Simulation summary

With r2SCAN meta-GGA, we obtain for NdMn6Ge6 (P6/mmm) a NN Ge–Ge separation of 2.50 angstrom, a minimum manganese–germanium bond distance d_min of 2.52 angstrom and a minimum neodymium–germanium bond distance d_min of 2.85 angstrom.

Calculations on Fr3Mn2Cl7 (I4/mmm) with r2SCAN+U+rVV10 yield an electron mass m* in the basal (ab) plane of 0.38 m0 and an electron effective mass along c of 0.63 m0.